Simulation summary

Formula & Case & Functional & Remark & Result \\
\hline
amorphous In-Ga oxide (In:Ga = 1:2) & O atom (of a hydroxyl; neighbours In at 2.13 Å (which has 6 O), In at 2.19 Å (5 O), In at 2.30 Å (6 O); H at 1.000 Å; 1.0 Å from the defect) at interstitial H (charge +1; as a hydroxyl; nearest metals Ga at 2.5 Å, In at 2.6 Å, In at 2.6 Å, In at 2.9 Å and In at 2.9 Å), 1 eV broadening, energy scale calibrated to ZnO's measured peak & LAK with a full core hole on r2SCAN geometries & such values missed their lab check; a learned potential made the glass; includes a lasting rearrangement of the glass & leading-edge position of the O K-edge XAS at σ$_{abs}$ = 0.25 Mb 533.21 eV; centroid energy of the O K-edge absorption spectrum between 528 and 548 eV 539.70 eV; energy of the 1st of 3 peaks in the oxygen K-edge X-ray absorption spectrum 537.1 eV; absorption peak position E$_{peak}$ at the O K edge (peak 2 of 3) 539.2 eV; photon energy at the 3rd of 3 O K-edge absorption maxima 544.3 eV \\
amorphous In-Ga-Zn oxide (In:Ga:Zn = 2:3:1) & O atom (neighbours Ga at 1.86 Å (which has 4 O), Zn at 2.15 Å (5 O), In at 2.19 Å (5 O), In at 2.23 Å (6 O); 3.33 Å from the defect) at an O vacancy (charge 0; the missing O was bonded to 2 In and 2 Ga; nearest metals Ga at 1.7 Å, In at 1.9 Å, Ga at 2.6 Å, In at 2.7 Å and Ga at 3.6 Å), 1 eV broadening, energy scale calibrated to ZnO's measured peak & r2SCAN with a full core hole & such values missed their lab check; a learned potential made the glass & leading-edge position of the O K-edge XAS at σ$_{abs}$ = 0.25 Mb 531.83 eV; centroid energy of the O K-edge absorption spectrum between 528 and 548 eV 538.55 eV; energy of the 1st of 4 peaks in the oxygen K-edge X-ray absorption spectrum 533.5 eV; absorption peak position E$_{peak}$ at the O K edge (peak 2 of 4) 535.3 eV; photon energy at the 3rd of 4 O K-edge absorption maxima 539.1 eV; photon energy of the 4th of 4 absorption maxima at the oxygen K edge 546.3 eV \\
amorphous InGaZnO4 of low density (5.53 g/cm³) & O atom (neighbours Ga at 1.93 Å (which has 4 O), Ga at 1.96 Å (4 O), Ga at 1.97 Å (4 O), Ga at 2.13 Å (5 O); 2.21 Å from the defect) at an O vacancy (charge +2; the missing O was bonded to 2 Ga and 1 Zn; nearest metals Ga at 1.8 Å, Zn at 2.0 Å, Ga at 2.1 Å, Ga at 3.3 Å and Ga at 3.7 Å), 1 eV broadening, energy scale calibrated to ZnO's measured peak & LAK with a full core hole on r2SCAN geometries & such values missed their lab check; a learned potential made the glass & leading-edge position of the O K-edge XAS at σ$_{abs}$ = 0.25 Mb 533.13 eV; centroid energy of the O K-edge absorption spectrum between 528 and 548 eV 538.68 eV; energy position E$_{max}$ of the only O K-edge XAS maximum 535.8 eV \\
amorphous oxide with a metal composition of In:Ga:Zn = 1:3:2 & O atom (neighbours Ga at 1.88 Å (which has 5 O), Ga at 1.92 Å (5 O), Ga at 1.93 Å (5 O), In at 2.39 Å (6 O)), pristine, quenched model 8, 1 eV broadening, energies calibrated against the measured ZnO peak & LAK with a full core hole on r2SCAN geometries & such values missed their lab check; a learned potential made the glass & leading-edge position of the O K-edge XAS at σ$_{abs}$ = 0.25 Mb 532.69 eV; centroid energy of the O K-edge absorption spectrum between 528 and 548 eV 539.52 eV; energy of the 1st of 3 peaks in the oxygen K-edge X-ray absorption spectrum 534.4 eV; absorption peak position E$_{peak}$ at the O K edge (peak 2 of 3) 538.1 eV; photon energy at the 3rd of 3 O K-edge absorption maxima 543.5 eV \\
amorphous ternary oxide containing indium and zinc in a mole ratio of 5 to 1 & O atom (neighbours Zn at 1.91 Å (which has 4 O), Zn at 1.94 Å (5 O), In at 2.07 Å (5 O), In at 2.34 Å (6 O)), pristine, quenched model 5, 1 eV broadening, energies calibrated against the measured ZnO peak & r2SCAN with a full core hole & such values missed their lab check; a learned potential made the glass & leading-edge position of the O K-edge XAS at σ$_{abs}$ = 0.25 Mb 531.84 eV; centroid energy of the O K-edge absorption spectrum between 528 and 548 eV 538.68 eV; energy of the 1st of 2 peaks in the oxygen K-edge X-ray absorption spectrum 534.6 eV; absorption peak position E$_{peak}$ at the O K edge (peak 2 of 2) 545.9 eV \\
amorphous ternary oxide containing gallium and zinc in a mole ratio of 1 to 2 & O atom (neighbours Zn at 1.94 Å (which has 4 O), Zn at 1.96 Å (4 O), Zn at 2.12 Å (4 O), Zn at 2.12 Å (4 O)), pristine, quenched model 1, 1 eV broadening, energies calibrated against the measured ZnO peak & r2SCAN with half a core hole & such values missed their lab check; a learned potential made the glass & leading-edge position of the O K-edge XAS at σ$_{abs}$ = 0.25 Mb 531.65 eV; centroid energy of the O K-edge absorption spectrum between 528 and 548 eV 538.55 eV; energy of the 1st of 3 peaks in the oxygen K-edge X-ray absorption spectrum 534.7 eV; absorption peak position E$_{peak}$ at the O K edge (peak 2 of 3) 537.8 eV; photon energy at the 3rd of 3 O K-edge absorption maxima 544.6 eV \\
amorphous ternary oxide containing indium and zinc in a mole ratio of 1 to 1 & O atom (neighbours Zn at 1.95 Å (which has 4 O), In at 2.07 Å (5 O), In at 2.14 Å (6 O), In at 2.25 Å (5 O); 2.55 Å from the defect) at an O vacancy (charge 0; the missing O was bonded to 3 In and 1 Zn; nearest metals Zn at 1.6 Å, In at 2.0 Å, In at 2.0 Å, In at 2.9 Å and In at 3.1 Å), convolved with a 1 eV broadening function, energies calibrated on the observed peak of ZnO & r2SCAN with a full core hole & such values missed their lab check; a learned potential made the glass & leading-edge position of the O K-edge XAS at σ$_{abs}$ = 0.25 Mb 531.68 eV; centroid energy of the O K-edge absorption spectrum between 528 and 548 eV 538.74 eV; energy of the 1st of 5 peaks in the oxygen K-edge X-ray absorption spectrum 535.0 eV; absorption peak position E$_{peak}$ at the O K edge (peak 2 of 5) 537.2 eV; photon energy at the 3rd of 5 O K-edge absorption maxima 540.2 eV; photon energy of the 4th of 5 absorption maxima at the oxygen K edge 542.7 eV \\
amorphous oxide with a metal composition of In:Ga:Zn = 1:4:1 & O atom (neighbours Ga at 1.80 Å (which has 4 O), Ga at 1.94 Å (4 O), Zn at 1.97 Å (5 O)), pristine, quenched model 2, 1 eV broadening, energies calibrated against the measured ZnO peak & LAK with a full core hole on r2SCAN geometries & such values missed their lab check; a learned potential made the glass & leading-edge position of the O K-edge XAS at σ$_{abs}$ = 0.25 Mb 532.36 eV; centroid energy of the O K-edge absorption spectrum between 528 and 548 eV 539.02 eV; energy of the 1st of 3 peaks in the oxygen K-edge X-ray absorption spectrum 534.4 eV; absorption peak position E$_{peak}$ at the O K edge (peak 2 of 3) 539.4 eV; photon energy at the 3rd of 3 O K-edge absorption maxima 546.7 eV \\
amorphous In-Zn oxide (In:Zn = 2:1) & O atom (neighbours Zn at 1.98 Å (which has 5 O), In at 2.06 Å (5 O), In at 2.24 Å (6 O)), defect-free, quenched sample 3, 1 eV broadening, energy scale calibrated to ZnO's measured peak & r2SCAN with half a core hole & such values missed their lab check; a learned potential made the glass & leading-edge position of the O K-edge XAS at σ$_{abs}$ = 0.25 Mb 530.86 eV; centroid energy of the O K-edge absorption spectrum between 528 and 548 eV 538.10 eV; energy of the 1st of 3 peaks in the oxygen K-edge X-ray absorption spectrum 534.0 eV; absorption peak position E$_{peak}$ at the O K edge (peak 2 of 3) 535.5 eV; photon energy at the 3rd of 3 O K-edge absorption maxima 538.2 eV \\
amorphous oxide with a metal composition of In:Ga:Zn = 1:1:2 & O atom (neighbours Zn at 1.98 Å (which has 4 O), Zn at 2.00 Å (4 O), In at 2.15 Å (5 O), In at 2.25 Å (6 O); 2.56 Å from the defect) at an O vacancy (charge 0; the missing O was bonded to 1 In and 2 Zn; nearest metals Zn at 1.6 Å, Zn at 1.6 Å, In at 2.1 Å, Zn at 2.8 Å and In at 3.0 Å), convolved with a 1 eV broadening function, energies calibrated on the observed peak of ZnO & LAK with a full core hole on r2SCAN geometries & such values missed their lab check; a learned potential made the glass & leading-edge position of the O K-edge XAS at σ$_{abs}$ = 0.25 Mb 531.35 eV; centroid energy of the O K-edge absorption spectrum between 528 and 548 eV 538.38 eV; energy of the 1st of 2 peaks in the oxygen K-edge X-ray absorption spectrum 533.6 eV; absorption peak position E$_{peak}$ at the O K edge (peak 2 of 2) 537.2 eV \\
amorphous oxide with a metal composition of In:Ga:Zn = 10:1:1 & hydroxyl's O at interstitial H (charge +1) & r2SCAN with half a core hole & such values missed their lab check; a learned potential made the glass; some sites aren't minima in HSE06; some sites include a lasting rearrangement of the glass & O K-edge onset (σ = 0.25 Mb, 1 eV broadening, calibrated to expt. ZnO peak, avg. of 28 sites) 533.32 eV; minimum O K-edge absorption onset over 28 sites (cross-section threshold 0.25 Mb, 1 eV broadening, calibrated to the measured ZnO peak) 532.43 eV; maximum O K-edge absorption onset over 28 sites (cross-section threshold 0.25 Mb, 1 eV broadening, calibrated to the measured ZnO peak) 533.96 eV; SD (1σ) of the O K-edge XANES onset energy over 28 sites 0.38 eV; O K-edge onset for O bonded to 2 In (σ = 0.25 Mb, 1 eV broadening, calibrated to expt. ZnO peak, avg. of 6 sites) 533.18 eV; mean E$_{onset}$ at the O K edge (7 sites bonded to 2 In + 1 Zn, threshold 0.25 Mb, broadening 1 eV, calibrated to expt. ZnO peak) 533.46 eV \\
amorphous-phase Ga$_2$O$_3$ & O atom (neighbours Ga at 1.82 Å (which has 4 O), Ga at 1.91 Å (4 O), Ga at 2.00 Å (5 O)), pristine, quenched model 5, 1 eV broadening, energies calibrated against the measured ZnO peak & LAK with a full core hole on r2SCAN geometries & such values missed their lab check; a learned potential made the glass & leading-edge position of the O K-edge XAS at σ$_{abs}$ = 0.25 Mb 532.27 eV; centroid energy of the O K-edge absorption spectrum between 528 and 548 eV 538.90 eV; energy of the 1st of 3 peaks in the oxygen K-edge X-ray absorption spectrum 533.9 eV; absorption peak position E$_{peak}$ at the O K edge (peak 2 of 3) 537.9 eV; photon energy at the 3rd of 3 O K-edge absorption maxima 542.5 eV \\
amorphous ternary oxide containing indium and gallium in a mole ratio of 2 to 1 & O atom (neighbours Ga at 1.81 Å (which has 4 O), In at 2.13 Å (5 O), In at 2.15 Å (7 O); 2.25 Å from the defect) at an O vacancy (charge +2; the missing O was bonded to 2 In and 2 Ga; nearest metals Ga at 2.2 Å, In at 2.6 Å, In at 2.7 Å, Ga at 2.7 Å and Ga at 3.4 Å), convolved with a 1 eV broadening function, energies calibrated on the observed peak of ZnO & r2SCAN with a full core hole & such values missed their lab check; a learned potential made the glass & leading-edge position of the O K-edge XAS at σ$_{abs}$ = 0.25 Mb 531.88 eV; centroid energy of the O K-edge absorption spectrum between 528 and 548 eV 538.43 eV; energy of the 1st of 2 peaks in the oxygen K-edge X-ray absorption spectrum 533.5 eV; absorption peak position E$_{peak}$ at the O K edge (peak 2 of 2) 537.1 eV \\
amorphous In-Ga-Zn oxide (In:Ga:Zn = 1:2:1) & random O atom, defect-free & LAK with a full core hole on r2SCAN geometries & such values missed their lab check; a learned potential made the glass & mean E$_{onset}$ at the O K edge (7 sites bonded to 2 In + 1 Ga, threshold 0.25 Mb, broadening 1 eV, calibrated to expt. ZnO peak) 531.79 eV; O K-edge XAS onset energy averaged over the 6 sites coordinated by 2 In, 1 Ga and 1 Zn (at a cross section of 0.25 Mb, broadened by 1 eV, aligned to the experimental ZnO peak) 532.10 eV; mean E$_{onset}$ at the O K edge (14 sites bonded to 1 In + 2 Ga, threshold 0.25 Mb, broadening 1 eV, calibrated to expt. ZnO peak) 532.36 eV; O K-edge XAS onset energy averaged over the 4 sites coordinated by 1 In, 2 Ga and 1 Zn (at a cross section of 0.25 Mb, broadened by 1 eV, aligned to the experimental ZnO peak) 532.66 eV; O K-edge XAS onset energy averaged over the 8 sites coordinated by 1 In, 1 Ga and 1 Zn (at a cross section of 0.25 Mb, broadened by 1 eV, aligned to the experimental ZnO peak) 531.81 eV; O K-edge XAS onset energy averaged over the 4 sites coordinated by 1 In, 1 Ga and 2 Zn (at a cross section of 0.25 Mb, broadened by 1 eV, aligned to the experimental ZnO peak) 532.26 eV \\
amorphous-phase In$_2$O$_3$ & O atom (neighbours In at 2.05 Å (which has 6 O), In at 2.13 Å (6 O), In at 2.14 Å (6 O)), pristine, quenched model 6, 1 eV broadening, energies calibrated against the measured ZnO peak & r2SCAN with a full core hole & such values missed their lab check; a learned potential made the glass & leading-edge position of the O K-edge XAS at σ$_{abs}$ = 0.25 Mb 531.39 eV; centroid energy of the O K-edge absorption spectrum between 528 and 548 eV 538.14 eV; energy of the 1st of 2 peaks in the oxygen K-edge X-ray absorption spectrum 532.8 eV; absorption peak position E$_{peak}$ at the O K edge (peak 2 of 2) 536.9 eV \\
amorphous In-Ga oxide (In:Ga = 1:5) & O atom (neighbours Ga at 1.84 Å (which has 4 O), Ga at 1.84 Å (4 O), Ga at 1.96 Å (5 O); 2.37 Å from the defect) at an O vacancy (charge +2; the missing O was bonded to 3 Ga; nearest metals Ga at 2.1 Å, Ga at 2.3 Å, Ga at 2.7 Å, Ga at 2.7 Å and Ga at 3.8 Å), 1 eV broadening, energy scale calibrated to ZnO's measured peak & r2SCAN with half a core hole & such values missed their lab check; a learned potential made the glass & leading-edge position of the O K-edge XAS at σ$_{abs}$ = 0.25 Mb 532.65 eV; centroid energy of the O K-edge absorption spectrum between 528 and 548 eV 539.57 eV; energy of the 1st of 2 peaks in the oxygen K-edge X-ray absorption spectrum 535.7 eV; absorption peak position E$_{peak}$ at the O K edge (peak 2 of 2) 541.5 eV \\
amorphous oxide with a metal composition of In:Ga:Zn = 3:1:1 & O atom (neighbours In at 2.09 Å (which has 6 O), In at 2.10 Å (5 O), In at 2.29 Å (6 O), In at 2.29 Å (5 O)), pristine, quenched model 8, 1 eV broadening, energies calibrated against the measured ZnO peak & r2SCAN with a full core hole & such values missed their lab check; a learned potential made the glass & leading-edge position of the O K-edge XAS at σ$_{abs}$ = 0.25 Mb 531.50 eV; centroid energy of the O K-edge absorption spectrum between 528 and 548 eV 538.28 eV; energy of the 1st of 3 peaks in the oxygen K-edge X-ray absorption spectrum 533.3 eV; absorption peak position E$_{peak}$ at the O K edge (peak 2 of 3) 537.9 eV; photon energy at the 3rd of 3 O K-edge absorption maxima 544.3 eV \\
amorphous Ga-Zn oxide (Ga:Zn = 1:5) & mean spectrum of 8 random O atoms, defect-free, quenched sample 7, 1 eV broadening, energy scale calibrated to ZnO's measured peak & r2SCAN with half a core hole & such values missed their lab check; a learned potential made the glass & leading-edge position of the O K-edge XAS at σ$_{abs}$ = 0.25 Mb 531.90 eV; centroid energy of the O K-edge absorption spectrum between 528 and 548 eV 538.97 eV; energy of the 1st of 2 peaks in the oxygen K-edge X-ray absorption spectrum 537.5 eV; absorption peak position E$_{peak}$ at the O K edge (peak 2 of 2) 545.1 eV \\
amorphous In-Zn oxide (In:Zn = 1:2) & O atom (of a hydroxyl; neighbours Zn at 2.07 Å (which has 5 O), Zn at 2.13 Å (4 O), In at 2.36 Å (6 O); H at 0.968 Å; 0.97 Å from the defect) at interstitial H (charge +1; as a hydroxyl; nearest metals Zn at 2.5 Å, Zn at 2.5 Å, Zn at 2.7 Å, Zn at 2.7 Å and In at 2.8 Å), 1 eV broadening, energy scale calibrated to ZnO's measured peak & r2SCAN with half a core hole & such values missed their lab check; a learned potential made the glass & leading-edge position of the O K-edge XAS at σ$_{abs}$ = 0.25 Mb 533.13 eV; centroid energy of the O K-edge absorption spectrum between 528 and 548 eV 539.85 eV; energy of the 1st of 4 peaks in the oxygen K-edge X-ray absorption spectrum 538.1 eV; absorption peak position E$_{peak}$ at the O K edge (peak 2 of 4) 539.5 eV; photon energy at the 3rd of 4 O K-edge absorption maxima 543.9 eV; photon energy of the 4th of 4 absorption maxima at the oxygen K edge 546.1 eV \\
amorphous In-Ga oxide (In:Ga = 3:1) & O atom (neighbours Ga at 1.92 Å (which has 6 O), In at 2.13 Å (6 O), In at 2.20 Å (6 O), In at 2.23 Å (5 O)), defect-free, quenched sample 6, 1 eV broadening, energy scale calibrated to ZnO's measured peak & r2SCAN with a full core hole & such values missed their lab check; a learned potential made the glass & leading-edge position of the O K-edge XAS at σ$_{abs}$ = 0.25 Mb 531.96 eV; centroid energy of the O K-edge absorption spectrum between 528 and 548 eV 539.00 eV; energy of the 1st of 4 peaks in the oxygen K-edge X-ray absorption spectrum 533.5 eV; absorption peak position E$_{peak}$ at the O K edge (peak 2 of 4) 535.0 eV; photon energy at the 3rd of 4 O K-edge absorption maxima 537.0 eV; photon energy of the 4th of 4 absorption maxima at the oxygen K edge 541.2 eV \\
amorphous In-Ga-Zn oxide (In:Ga:Zn = 3:1:2) & O atom (neighbours Ga at 1.81 Å (which has 4 O), Zn at 2.00 Å (4 O), In at 2.22 Å (6 O)), defect-free, quenched sample 5, 1 eV broadening, energy scale calibrated to ZnO's measured peak & r2SCAN with a full core hole & such values missed their lab check; a learned potential made the glass & leading-edge position of the O K-edge XAS at σ$_{abs}$ = 0.25 Mb 531.73 eV; centroid energy of the O K-edge absorption spectrum between 528 and 548 eV 538.74 eV; energy of the 1st of 4 peaks in the oxygen K-edge X-ray absorption spectrum 533.3 eV; absorption peak position E$_{peak}$ at the O K edge (peak 2 of 4) 535.3 eV; photon energy at the 3rd of 4 O K-edge absorption maxima 537.7 eV; photon energy of the 4th of 4 absorption maxima at the oxygen K edge 546.6 eV \\
amorphous oxide with a metal composition of In:Ga:Zn = 2:1:3 & O atom (neighbours Ga at 1.84 Å (which has 4 O), Zn at 1.87 Å (4 O), In at 2.19 Å (6 O); 2.65 Å from the defect) at an O vacancy (charge +2; the missing O was bonded to 2 In and 1 Zn; nearest metals In at 2.3 Å, In at 2.5 Å, Zn at 2.8 Å, Ga at 2.9 Å and Ga at 3.0 Å), convolved with a 1 eV broadening function, energies calibrated on the observed peak of ZnO & r2SCAN with a full core hole & such values missed their lab check; a learned potential made the glass & leading-edge position of the O K-edge XAS at σ$_{abs}$ = 0.25 Mb 531.99 eV; centroid energy of the O K-edge absorption spectrum between 528 and 548 eV 538.52 eV; energy of the 1st of 2 peaks in the oxygen K-edge X-ray absorption spectrum 534.2 eV; absorption peak position E$_{peak}$ at the O K edge (peak 2 of 2) 545.1 eV \\
amorphous In-Ga-Zn oxide (In:Ga:Zn = 2:1:1) & O atom (neighbours Ga at 1.89 Å (which has 5 O), Zn at 2.07 Å (5 O), Zn at 2.09 Å (4 O), In at 2.14 Å (5 O)), defect-free, quenched sample 6, 1 eV broadening, energy scale calibrated to ZnO's measured peak & LAK with a full core hole on r2SCAN geometries & such values missed their lab check; a learned potential made the glass & leading-edge position of the O K-edge XAS at σ$_{abs}$ = 0.25 Mb 532.33 eV; centroid energy of the O K-edge absorption spectrum between 528 and 548 eV 538.33 eV; energy of the 1st of 2 peaks in the oxygen K-edge X-ray absorption spectrum 534.4 eV; absorption peak position E$_{peak}$ at the O K edge (peak 2 of 2) 537.0 eV \\
amorphous ternary oxide containing gallium and zinc in a mole ratio of 2 to 1 & O atom (neighbours Ga at 1.81 Å (which has 4 O), Ga at 1.84 Å (5 O), Zn at 2.06 Å (4 O); 3.53 Å from the defect) at an O vacancy (charge 0; the missing O was bonded to 2 Ga and 1 Zn; nearest metals Ga at 1.4 Å, Ga at 1.6 Å, Zn at 2.4 Å, Ga at 3.1 Å and Ga at 3.3 Å), convolved with a 1 eV broadening function, energies calibrated on the observed peak of ZnO & LAK with a full core hole on r2SCAN geometries & such values missed their lab check; a learned potential made the glass & leading-edge position of the O K-edge XAS at σ$_{abs}$ = 0.25 Mb 532.22 eV; centroid energy of the O K-edge absorption spectrum between 528 and 548 eV 538.85 eV; energy of the 1st of 4 peaks in the oxygen K-edge X-ray absorption spectrum 535.5 eV; absorption peak position E$_{peak}$ at the O K edge (peak 2 of 4) 539.8 eV; photon energy at the 3rd of 4 O K-edge absorption maxima 543.3 eV; photon energy of the 4th of 4 absorption maxima at the oxygen K edge 547.3 eV \\